At the RPBE//rev-vdW-DF2 level, the reaction star-C4* → CCC* + C* on Al/Ni-terminated NiAl(110) (star-C4: three bare carbon atoms around a fourth) (remark: not checked against measurements) shows a reaction energy (each species adsorbed separately) of -1.15 eV. At the optB88-vdW//r²SCAN+rVV10 level, the reaction [C2H3O2]* + MoCl5 → Cl* + [C2H3O2]MoCl4 at a full inhibitor layer of acetic acid (bound by AcOH + OH* → C2H3O2* + H2O; 0.7 per nm²) on methylated amorphous SiO2 (a model of SiOCH), with 2.8 Si-CH3 and 1.4 OH per nm² (1.45 nm² cell) (remark: not checked against measurements; one patch of a glass that a learned potential made; the slab may have a lower form) shows a reaction energy (from the separated reactants to the adsorbed products) of -0.37 eV and a reaction energy (from the separated reactants to the separated products) of -0.06 eV. According to rev-vdW-DF2//r²SCAN+rVV10, the reaction [C7H5O2]* + MoO2Cl2 → Cl* + [C7H5O2]MoO2Cl at a full inhibitor layer of benzoic acid (bound by PhCOOH + NH2* → C7H5O2* + NH3; 4.3 per nm²) on amorphous Si3N4 with 4.3 NH2 and 4.3 NH per nm² (1.16 nm² cell) (remark: not checked against measurements; its edge-sharing tetrahedra may be unusually reactive; one patch of a glass that a learned potential made; the slab has a lower form) has a reaction energy (from the separated reactants to the adsorbed products) of 0.40 eV and a reaction energy (from the separated reactants to the separated products) of 0.48 eV. At the optB88-vdW//rev-vdW-DF2 level, the reaction MoI* + H* → Mo* + HI* on Si-terminated hexagonal MoSi2(10-11) (remark: this method puts whole depositions too far uphill) shows a reaction energy (each species adsorbed separately) of 2.28 eV. According to rev-vdW-DF2, breakdown of CC(O)CHC(C)O already adsorbed on molybdenum (111) into CC(O)CHCO* and adsorbed C (remark: not checked against measurements) has a reaction energy (each species adsorbed separately) of -0.14 eV. According to rev-vdW-DF2, Ni–ligand bond scission in Ni(CH3N(CH3)CHCH(CH3)O)* forming Ni* and CH3N(CH3)CHCH(CH3)O* on NiSi2(111) with Si termination (remark: this method puts whole depositions too far uphill) has a reaction energy (each species adsorbed separately) of 0.30 eV. According to rev-vdW-DF2, the reaction CH3CHNCH3* → CH3CNCH3* + H* on Al/Sc-terminated Al3Sc(111) (remark: not checked against measurements) has a reaction energy (each species adsorbed separately) of -0.04 eV. At the optB88-vdW//rev-vdW-DF2 level, the reaction C2H4* → 2 CH2* on Sc/Si-terminated ScSi(010) (axes c < a < b) (remark: not checked against measurements; the program warned about an electronic state) shows a reaction energy (each species adsorbed separately) of 0.86 eV. At the rev-vdW-DF2 level, loss of one H atom from adsorbed CHNH to the surface, forming CNH* and H*, on Si-terminated WSi2(112) in the tetragonal phase (remark: not checked against measurements; the surface itself rearranges) shows a reaction energy (each species adsorbed separately) of -0.03 eV. At the r²SCAN+rVV10//rev-vdW-DF2 level, Mo(NH3)Br* → Mo(NH3)* + Br* on the Mo/N-terminated β-Mo2N(001) surface (remark: this method puts whole depositions too far uphill) shows a reaction energy (each species adsorbed separately) of 0.16 eV. According to RPBE//rev-vdW-DF2, the reaction SiBr2Cl2* → SiBr2Cl* + Cl* on Si-terminated TaSi2(10-12) (remark: not checked against measurements) has a reaction energy (each species adsorbed separately) of -0.64 eV. At the r²SCAN+rVV10 level, the reaction AlMe3 → AlMe2* + Me* (AlMe3 = trimethylaluminium) at a full inhibitor layer of acetic acid (bound by AcOH + OH* → C2H3O2* + H2O; 5.4 per nm²), less one molecule per cell, on a-Al2O3 (7.2 OH/nm²) (supercell area of 1.11 nm²) (remark: not checked against measurements; one patch of a glass that a learned potential made; other bonds change too; the reference layer relaxed to a lower form; the slab has a lower form) shows a reaction energy (from the separated reactants to the adsorbed products) of 0.28 eV. At the RPBE//r²SCAN+rVV10 level, the ligand transfer F* + SiCl4 → Cl* + SiFCl3, which hands Cl to a top Hf atom (originally bonded to 5 F and 3 O) on surface-fluorinated monoclinic HfO2(-111) (F coverage: 18.3 atoms/nm²) (cell area 1.31 nm²) (remark: not checked against measurements; other bonds change too; the product has a lower form; the starting site has a lower form; the surface is metastable, as it has a lower form) shows a reaction energy (from the separated reactants to the separated products) of 1.12 eV and a desorption energy of the gaseous product of -0.19 eV. According to ωB97M-V//r²SCAN+rVV10, the reaction Ga(CH3)3(g) + NH2* → NH(Ga(CH3)2)* + CH4(g) (exchange with a surface group; the two bonds swap partners) at a surface Ga atom on (0001) surface of GaN, hydrogen-terminated away from the reaction site (H coverage of 3/4 monolayer, adjacent Ga-H group, surface supercell of 1.05 nm²) (remark: not checked against measurements; other bonds change too; the surface rearranged as it relaxed) has a reaction energy (from the separated reactants to the separated products) of -0.97 eV, a reaction energy (from the separated reactants to the adsorbed products, before desorption) of -1.15 eV and a desorption energy of the gaseous product of 0.17 eV. At the rev-vdW-DF2 level, the reaction Rh(EtCp)* → Rh* + (EtCp)* on Rh(111) (remark: this method puts whole depositions too far uphill) shows a reaction energy (each species adsorbed separately) of 0.17 eV. At the RPBE//r²SCAN+rVV10 level, the reaction AsH* → As* + H* (decomposition of an adsorbed fragment; the group's H moves to a surface Si atom that is three or more bonds from its site) bridging neighbouring atoms of two dimers in one row (Si and Si) on otherwise bare Si(001)-(2×1) (surface supercell of 2.36 nm²) (remark: not checked against measurements; the path was followed in a higher electronic state; the reference surface relaxed to a lower form) shows a reaction energy of -0.63 eV. According to RPBE//r²SCAN+rVV10, the reaction O-H* + BCl3 → O-BCl2* + HCl (first ligand exchange) on amorphous InGaZnO4 with 6.9 OH per nm² (1.16 nm² cell) (remark: not checked against measurements; one patch of a glass that a learned potential made; other bonds change too) has a reaction energy (from the separated reactants to the separated products) of -0.44 eV. At the RPBE//rev-vdW-DF2 level, AlHI2* → AlI2* + H* on the Al-terminated Al3Ta(110) surface (remark: this method puts whole depositions too far uphill) shows a reaction energy (each species adsorbed separately) of 0.64 eV. According to r²SCAN+rVV10//rev-vdW-DF2, the reaction H2* → 2 H* on Ni/Si-terminated NiSi(111) precovered with 5.2 H per nm² (A = 1.16 nm²) (remark: not checked against measurements; the layer rearranges into a higher form than its reference, and a lower one may exist; the search may have missed a lower arrangement of the layer) has a reaction energy (each species adsorbed separately) of 0.06 eV. According to rev-vdW-DF2, the reaction CoCp(CO)* → Co(Cp)* + CO* on Si-terminated CoSi2(111) (remark: this method puts whole depositions too far uphill) has a reaction energy (each species adsorbed separately) of -0.93 eV. At the optB88-vdW//r²SCAN+rVV10 level, the reaction AlEt3 → AlEt2* + Et* (AlEt3 = triethylaluminium) on clean copper (111) surface (supercell area of 0.88 nm²) (remark: not checked against measurements) shows a reaction energy (from the separated reactants to the adsorbed products) of -1.02 eV. At the r²SCAN+rVV10//rev-vdW-DF2 level, BF* + * → B* + F* on Ir(111), with * a surface site (remark: not checked against measurements) shows a reaction energy (each species adsorbed separately) of 2.08 eV. According to optB88-vdW//rev-vdW-DF2, the reaction Ir(EtCp)* + H* → Ir* + EtCpH* on Si-terminated IrSi(011) (axes b < a < c) (EtCpH: 1-ethylcyclopentadiene) (remark: this method puts whole depositions too far uphill) has a reaction energy (each species adsorbed separately) of 0.88 eV. According to optB88-vdW//rev-vdW-DF2, the reaction Zr(CH3NCH2)(N(CH3)2)3* → Zr(N(CH3)2)3* + CH3NCH2* on Si-terminated ZrSi2(021) (axes c < a < b) (remark: this method puts whole depositions too far uphill) has a reaction energy (each species adsorbed separately) of 0.13 eV. At the optB88-vdW//r²SCAN+rVV10 level, the reaction HfCp(NMe2)3 → C11H22HfN3* + H* (by C-H scission; HfCp(NMe2)3 = (cyclopentadienyl)tris(dimethylamido)hafnium) at a full inhibitor layer of CF3COOH (bound by CF3COOH → C2OF3* + O* + ½ H2; 3.4 per nm²) on clean tungsten (110) surface (supercell area of 1.48 nm²) (remark: not checked against measurements; a product has no bond to the surface, and might desorb) shows a reaction energy (from the separated reactants to the adsorbed products) of -2.11 eV. At the optB88-vdW//rev-vdW-DF2 level, the reaction Ni(Me-amd)* → Ni* + Me-amd* on Ni(111) (Me-amd: N,N'-dimethylacetamidinate) (remark: this method puts whole depositions too far uphill) shows a reaction energy (each species adsorbed separately) of 0.21 eV. According to optB88-vdW//r²SCAN+rVV10, the reaction [C6H17N2Si]* + CoCp(CO)2 → [C6H17N2Si]Co(C5H5)(CO)* + CO (CoCp(CO)2 = dicarbonyl(cyclopentadienyl)cobalt) at a full inhibitor layer of bis(dimethylamino)dimethylsilane (bound by SiMe2(NMe2)2 → SiC6H17N2* + ½ H2; 1.9 per nm²) on clean ruthenium (0001) surface (supercell area of 1.57 nm²) (remark: not checked against measurements) has a reaction energy (from the separated reactants to the adsorbed products) of 0.93 eV and a reaction energy (from the separated reactants to the separated products) of 1.28 eV. At the r²SCAN+rVV10//rev-vdW-DF2 level, the reaction CH3* → CH2* + H* on Al-terminated RuAl(100) precovered with 5.6 CH3 per nm² (1.07 nm² cell) (remark: not checked against measurements; the layer rearranges into a higher form than its reference, and a lower one may exist) shows a reaction energy (each species adsorbed separately) of 0.69 eV. At the rev-vdW-DF2 level, the reaction BCl3* → BCl2* + Cl* on Co(0001) (remark: not checked against measurements) shows a reaction energy (each species adsorbed separately) of -0.55 eV. According to r²SCAN+rVV10//rev-vdW-DF2, the reaction Co(EtCp)2* + H* → Co(EtCp)* + EtCpH* on Al/Co-terminated CoAl(110) (EtCpH: 1-ethylcyclopentadiene) (remark: this method puts whole depositions too far uphill; the energy of spin polarization is rev-vdW-DF2's; the slab's lower magnetic state isn't used) has a reaction energy (each species adsorbed separately) of -1.17 eV. According to rev-vdW-DF2, Ta(CH3)3(NH2)Cl2_ad + H_ad → Ta(CH3)2(NH2)Cl2_ad + CH4_ad on TaN(10-11) (ε phase, N-terminated) (remark: this method puts whole depositions too far uphill; a bond is so stretched that an adsorbate may be little more than its pieces; a pose with a barely broken bond is lower) has a reaction energy (each species adsorbed separately) of -1.61 eV. At the HSE06-D3(BJ)//r²SCAN+rVV10 level, the reaction Be (adatom) + In (top layer) → Be (top layer) + In (adatom) (an adatom's exchange into the top layer) on clean (110)-oriented InP surface (surface supercell of 1.47 nm²) (remark: not checked against measurements) shows a reaction energy of -1.32 eV.